Simulation summary

formula; symmetry; functional; remark; result
AcAlWO6; P-31c, trigonal; HSE06; -; "calculated smallest valence-to-conduction band separation at the same k-point 4.49 eV; calculated E_gap with SO coupling 4.36 eV; calculated lowest direct energy gap with spin–orbit effects 4.36 eV"
NaFe2Cl6; C2, monoclinic; r2SCAN+U+rVV10; -; calculated smallest valence-to-conduction band separation at the same k-point 1.37 eV
LiAgGa2Te4; I-4; HSE06; -; "calculated smallest valence-to-conduction band separation at the same k-point 1.98 eV; calculated E_gap with SO coupling 1.73 eV; calculated lowest direct energy gap with spin–orbit effects 1.73 eV"
LaCuPCl; R-3m, rhombohedral; HSE06; -; "calculated smallest valence-to-conduction band separation at the same k-point 1.80 eV; calculated E_gap with SO coupling 1.40 eV"
FrNaPo; P4/nmm; HSE06; -; "calculated smallest valence-to-conduction band separation at the same k-point 1.86 eV; calculated E_gap with SO coupling 0.97 eV; calculated lowest direct energy gap with spin–orbit effects 1.12 eV"
Sc3O3(PO4); R3m, rhombohedral; r2SCAN; -; calculated smallest valence-to-conduction band separation at the same k-point 5.51 eV
Ca2Ag2BiSb; Pm; HSE06; -; "calculated smallest valence-to-conduction band separation at the same k-point 0.16 eV; calculated E_gap with SO coupling 0.00 eV"
C17H12FN3OS2; P-1, triclinic; HSE06; -; "calculated smallest valence-to-conduction band separation at the same k-point 3.81 eV; calculated E_gap with SO coupling 3.80 eV"
Tl3Er2ScTe6; C2/m, monoclinic; HSE06; 4f levels left out; calculated smallest valence-to-conduction band separation at the same k-point 1.32 eV
HoYSe2Br2; Pmm2; HSE06; 4f levels left out; calculated smallest valence-to-conduction band separation at the same k-point 3.19 eV
Na3Sc2RhO6; C2/m, monoclinic; HSE06; -; "calculated smallest valence-to-conduction band separation at the same k-point 4.08 eV; calculated E_gap with SO coupling 3.96 eV"
C26H38N4NiO4; P-1, triclinic; r2SCAN+rVV10; -; calculated smallest valence-to-conduction band separation at the same k-point 2.03 eV